Simulation summary

- Sc/W co-substituted Pca2₁ Hf0.5Zr0.5O2 (Sc on 12.5% of cation sites, W on 6.25% of cation sites), stress-free, one quasi-random Hf13Zr13Sc4W2O64 cell: r²SCAN+rVV10 unit-cell volume per cation site 33.28 Å^3, mean anion polar displacement (fluorite reference) 0.272 angstrom
- GaN(10-10), with one F on each top Ga and one H on each top N, O atom (in Cl2MoO2; bonded to Mo, and to Ga of the surface) of reacted MoO2Cl2 (turned into Cl2FMoO2 (with F from the slab, on F and Ga)), coverage 1.01 per nm²: r²SCAN on r²SCAN+rVV10 geometries (remark: other products may be lower) ground-state Bader charge of O -1.09 e, Bader charge on O in the core-hole state, including the charge of the hole -0.71 e, gain in QTAIM electron population of the adsorbate due to the core hole (exaggerates the charge transfer) 0.29
- c-boron nitride, B self-interstitial (B(i)), net spin 1 μB at charge +2 and 0 μB at charge +1: HISS (remark: one charge is never the lowest (negative U); such values missed their lab check) structural relaxation energy of the q = +2 state from the atomic positions of the q = +1 state 1.27 eV, structural relaxation energy of the q = +1 state from the atomic positions of the q = +2 state 3.09 eV
- fluorinated α-Al2O3(0001) with 15.3 μ-F per nm², after adsorbing 2.9 HF/nm², 1.37 nm² cell: r²SCAN+rVV10 (remark: a rebuilt layer, which a real surface needn't reach; from a provisional projection) avg. intact O-Al back-bond ICOHP (after modification, lifted surface O bonded to 2 added H) -4.07 eV
- Si adatom on Rh(111): PBEsol shortest adatom–Rh bond length at the saddle point of the hop with the lowest activation energy 2.24 angstrom, adatom height at the transition state of the easiest hop, relative to the clean surface's outermost atom 1.75 angstrom, atoms-in-molecules (AIM) charge at the saddle point of the minimum-barrier hop 0.82 e, abs(ms) of the adatom from Hirshfeld partitioning, saddle point of the lowest-barrier hop 0.00 μB
- amorphous SiO2 surface with 4.1 OH groups per nm², band of the Si-O stretch of O bonded to Ru and Si (mixed with the Si-O stretch of OH bonded to Si; one mode per cell) at the reacting site before the step O-H* + O-Ru(EtCp)* → (O)2Ru* + EtCpH (earlier: Ru(EtCp)(dmpd) binds at O-H and loses dmpd as Hdmpd; dmpd = 2,4-dimethylpentadienyl), 1.5 nm² cell: PBEsol (remark: one small patch, and a learned potential made the glass) mean internuclear distance r of the bonds taking part in the stretch 1.604 angstrom
- 4H-silicon carbide, Be-for-C substitution (Be(C)), 4H polytype, charge +1, spin 3/2, on the quasi-cubic site of C, about C3v symmetry, nucleus: Si with 4 C at 1.87 to 1.89 Å, 4.79 Å from the atom with the most spin, mean of 6 alike: HSE06 (remark: this charge is never the stable one; the isotropic part lacks core polarization) ²⁹Si HFC Axx (principal value of smallest magnitude) -1.86 MHz, ²⁹Si A-tensor principal component of second-largest magnitude -1.93 MHz, ²⁹Si principal hyperfine coupling constant of largest magnitude -4.68 MHz
- a shorted capacitor of tetragonal (P4mm) PbZr0.5Ti0.5O3 (001) between Ir-ended IrAl(001) electrodes, 17 cation planes thick, ending in (Zr,Ti)O2, ordered alloy, CsCl-type IrAl strained to fit the film, abrupt single-domain model, planes counted from the interface that the polarization points away from: r²SCAN+rVV10 (remark: not checked against measurements; the electrode is strained by up to 5.7%) N(EF) in cation plane 7 3.1e-06 per eV per cation, N(EF) in cation plane 8 2.7e-06 per eV per cation, N(EF) in cation plane 9 2.1e-06 per eV per cation, N(EF) in cation plane 10 2.9e-05 per eV per cation, N(EF) in cation plane 11 5.8e-05 per eV per cation, N(EF) in cation plane 12 0.00037 per eV per cation
- 5-coordinated surface site of ScF3 (100), reaction Sc* + 3 F* + CH3COOH(g) → Sc vacancy + ScF2(CH3COO)(g) + HF(g) at a top Sc atom (originally bonded to 5 F), 1.62 nm² cell: RPBE//r²SCAN+rVV10 (remark: r2SCAN+rVV10 missed its lab check on which materials etch; includes a rearrangement of the surface; the vacancy's form may be peculiar to r2SCAN+rVV10) ΔE_overall per atom removed 4.35 eV
- diamond-cubic germanium, N–In defect pair (N(Ge)–In(Ge)), net spin 0 μB at charge 0 and 1 μB at charge -1: HISS (remark: depends on the cell's size; such values missed their lab check) emission FWHM at 0 K for electron capture in charge state 0 0.05 eV, photoluminescence linewidth at 0 K for recombination of a valence-band hole with the defect in charge state -1 0.06 eV
- the reaction CH3CH(CH3)NH2* → CH3CH(CH2)NH2* + H* on Al-terminated NiAl(100): RPBE//rev-vdW-DF2 (remark: not checked against measurements) energy of reaction with all species adsorbed separately -0.58 eV
- reaction RuCl* → Ru* + Cl* on Ru/Si-terminated CsCl-type RuSi(110) precovered with 14.4 Si per nm², 0.97 nm² cell: optB88-vdW//rev-vdW-DF2 (remark: the same calculation in rev-vdW-DF2 missed its lab check on clean surfaces' barriers; an adsorbed state may be short-lived; the surface itself rearranges) energy barrier for the surface reaction from the adsorbed initial state 0.03 eV
- FSG dielectric (SiOF) with [F] = 7 at.% (Si36F8O68), reaction Si-O + HBr → Si-Br + H-O of one molecule with one Si-O bond, at one 1.62 Å bond picked as typical, with the attacked Si bonded to 4 O, and the leaving O to 2 Si at an angle of 150° to the bond: rev-vdW-DF2 on r²SCAN+rVV10 geometries (remark: barely checked against measurements; the glass is a bond-switching model; probably about 0.2 eV too low, to judge by coupled cluster on molecules) energy of the transition state with respect to the separated reactants (free molecule and glass) 1.57 eV, reaction barrier measured from the molecule's most stable state beside the bond 1.65 eV
- gaseous SeH(hmds), name: (bis(trimethylsilyl)amido)hydridoselenium: binary-encounter-Bethe (BEB) theory on G0W0 levels//ωB97X-D3(BJ) (remark: not checked against measurements) total EI cross section (10 eV) 0.439 Å², total EI cross section (12 eV) 1.72 Å², total EI cross section (15 eV) 5.40 Å², total EI cross section (20 eV) 13.5 Å², total EI cross section (30 eV) 24.4 Å², total EI cross section (50 eV) 32.3 Å²
- monoclinic ZrO2 (P21/c), C on O's site, on the O site with 4 Zr neighbours at a mean 2.21 Å, net spin 1 μB at charge -1 and 0 μB at charge -2: DD-r²SCAN (remark: one charge is never the lowest (negative U); the host also self-traps holes; such barriers missed their lab check, and real ones can be far lower) hole capture barrier from Marcus theory (initial charge state -2) 1.38 eV
- hydroxylated monoclinic HfO2(001), with 7.6 bridging OH per nm², band of the antisymmetric Hf-O stretch of O bonded to three Hf (mixed with the skeletal bend at Hf bonded to three Cl and three O; the lower in wavenumber of 2 such; one mode per cell) at the reacting site before the step O-H* + O-HfCl3* → (O)2HfCl2* + HCl (earlier: HfCl4 binds at O-H and loses Cl as HCl; one surface proton had also moved), 1.1 nm² cell: rev-vdW-DF2 mean internuclear distance r of the bonds taking part in the stretch 2.094 angstrom